Computed values

polar orthorhombic Hf₀.₅Zr₀.₅O₂ (space group 29) with cation-site Y at 12.5% and compensating O vacancies on 3.12% of the O sublattice, film orientation (001), -2% biaxial strain, Hf₁₄Zr₁₄Y₄O₆₂ simulation cell, one quasi-random structure | r²SCAN+rVV10 | mean Bader charge of Hf: 2.71 e